Compound & Case & Functional & Remark & Segregation energy E$_{seg}$ (zero: solute substituting in bulk WSi$_2$, negative: bound) [eV] \\
\hline
Sn substitution for Si at the (112)[1$\bar{1}$0] symmetric tilt GB in C11b-type WSi$_2$ & segregation site: most open Si, boundary area per solute atom = 0.82 nm² & r2SCAN & not checked against measurements & -0.71 \\